Simulation summary

hydroxylated (101) face of α-cristobalite SiO<sub>2</sub> with 4.9 OH nm⁻² present as single silanols, band of the antisymmetric C-H stretch of CH3 bonded to Si (6 modes per cell) at the reacting site before the step O-SiMe3* + InMe3 → O-InMe2* + SiMe4 (earlier: SiMe3(NMe2) binds at O-H and loses NMe2 as HNMe2), slab model with a cell area of 1.6 nm²; DFT-PBEsol; mean internuclear distance r of the bonds taking part in the stretch 1.104 Å
clean (2 × 1) Si(001) surface, band of the Si-H stretch of SiH bonded to B, two Si and Sn (one mode per cell) at the reacting site after the step BH3(g) → BH2* + H* (at the two atoms of one dimer (bare Si and bare Sn)), slab model with a cell area of 2.4 nm²; r2SCAN+rVV10 (remark: the product may have lower forms); mean internuclear distance r of the bonds taking part in the stretch 1.504 Å; Cartesian spring constant between the bonded atoms along the internuclear axis 14.8 eV/Å²